Simulation summary

Formula & Symmetry & System & Functional & Remark & Result \\
\hline
Fe2AsI & R3m & - & GGA-PBEsol & - & mean carrier speed at the Fermi energy 2.100 10⁵ m/s; electron spin polarization in an energy window around EF 9.78 %; highest spin magnetic moment among all atomic sites 2.208 μ_B \\
InBi & P-6m2 & -2% uniaxial strain along [0001] & WC & - & mean carrier speed at the Fermi energy 9.504 10⁵ m/s \\
AuSnSb & F-43m & - & HSE & - & mean carrier speed at the Fermi energy 7.267 10⁵ m/s \\
B2 CoGa & Pm-3m & +1.2% uniaxial strain along [001] & r²SCAN & - & mean carrier speed at the Fermi energy 2.691 10⁵ m/s; E_strain 0.852 meV per atom; uniaxial stress (tension positive) 1.476 GPa \\
LiCu3 & Pm-3m & on the lattice of AuCu3 & rev-vdW-DF2 & doubtful & mean carrier speed at the Fermi energy 8.113 10⁵ m/s \\
Ni3Ga & I4/mmm & +1.5% uniaxial strain along [110], other dimensions held & r2SCAN+rVV10+SOC & - & mean carrier speed at the Fermi energy 1.753 10⁵ m/s \\
hexagonal close-packed tin & - & - & GGA-PBEsol & doubtful & mean carrier speed at the Fermi energy 12.50 10⁵ m/s \\
VRh3 & Pm-3m & -1.6% biaxial strain in the (001) plane & vdW-DF-C09 & - & mean carrier speed at the Fermi energy 4.914 10⁵ m/s; E_strain 10.66 meV per atom; average in-plane normal stress (+ tensile, − compressive) -8.378 GPa \\
MgSc2Fe & P4/mmm & +1% biaxial strain in the (001) plane & revTPSS & doubtful & mean carrier speed at the Fermi energy 3.260 10⁵ m/s \\
ZnBi2 & P6/mmm & - & GGA-PBEsol & doubtful & mean carrier speed at the Fermi energy 10.33 10⁵ m/s \\
USn & P6_3/mmc & - & GGA-PBEsol & - & mean carrier speed at the Fermi energy 1.569 10⁵ m/s; electron spin polarization in an energy window around EF 38.71 %; highest spin magnetic moment among all atomic sites 2.203 μ_B; ΔE relative to P4/mmm 396.8 meV per atom \\
YPt3 & Pm-3m & on the lattice of YSn3 & GGA-PBEsol & doubtful & mean carrier speed at the Fermi energy 2.911 10⁵ m/s \\
MgGa3 & Pm-3m & - & HSE & doubtful & mean carrier speed at the Fermi energy 14.43 10⁵ m/s \\
PbSiC2 & Pmm2 & - & r2SCAN+rVV10 & doubtful & mean carrier speed at the Fermi energy 7.142 10⁵ m/s \\
PdAgGa2 & P4/mmm & - & r2SCAN+SOC & doubtful & mean carrier speed at the Fermi energy 9.163 10⁵ m/s \\
SrPdAs & P-6m2 & - & DFT-LDA & - & mean carrier speed at the Fermi energy 5.512 10⁵ m/s \\
WCu3 & Fm-3m & -3.6% biaxial strain in the (001) plane & rSCAN & - & mean carrier speed at the Fermi energy 3.586 10⁵ m/s \\
HfZr2Cu & P4/mmm & - & HSE & doubtful & mean carrier speed at the Fermi energy 3.669 10⁵ m/s \\
L12 NiPt3 & Pm-3m & - & GGA-PBEsol & doubtful & mean carrier speed at the Fermi energy 2.945 10⁵ m/s \\
LaYMgAl & P4mm & on the lattice of LaYAgAl & r²SCAN & doubtful & mean carrier speed at the Fermi energy 2.512 10⁵ m/s \\
Ga2PAs & P4/mmm & on the lattice of In2PAs & GGA-PBEsol & - & mean carrier speed at the Fermi energy 6.712 10⁵ m/s \\
CaZn & Cmcm & - & r²SCAN & doubtful & mean carrier speed at the Fermi energy 4.944 10⁵ m/s \\
ZrPo & P6_3/mmc & +1.5% uniaxial strain along [1-100], other dimensions held & r²SCAN & doubtful & mean carrier speed at the Fermi energy 3.463 10⁵ m/s \\
UAl3 & Pm-3m & +2.25% uniaxial strain along [001] & TM & not the ground state; doubtful & mean carrier speed at the Fermi energy 2.547 10⁵ m/s \\
Pd2NiSn & P4/mmm & - & DFT-LDA & - & mean carrier speed at the Fermi energy 1.730 10⁵ m/s \\
MgIn & C2/m & - & HSE & doubtful & mean carrier speed at the Fermi energy 12.67 10⁵ m/s \\
Ni2AuZn & I4/mmm & -1.5% biaxial strain in the (001) plane & r2SCAN-L & - & mean carrier speed at the Fermi energy 3.092 10⁵ m/s; E_strain 1.284 meV per atom; average in-plane normal stress (+ tensile, − compressive) -1.534 GPa \\
CdGa3 & Cmmm & - & PBEsol+D3 & doubtful & mean carrier speed at the Fermi energy 11.67 10⁵ m/s \\
VMnAl2 & P4/mmm & +3% biaxial strain in the (001) plane, other dimensions held & GGA-PBEsol & doubtful & mean carrier speed at the Fermi energy 2.710 10⁵ m/s \\
AuGa & P21/m & - & BLYP & doubtful & mean carrier speed at the Fermi energy 9.227 10⁵ m/s \\
Ti & P6/mmm & +1% uniaxial strain along [0001], other dimensions held & rMS-RPBEl & - & mean carrier speed at the Fermi energy 2.141 10⁵ m/s; E_strain 0.979 meV per atom; uniaxial stress (tension positive) 2.642 GPa \\
MoAu3 & R-3m & - & DFT-LDA & - & mean carrier speed at the Fermi energy 5.145 10⁵ m/s \\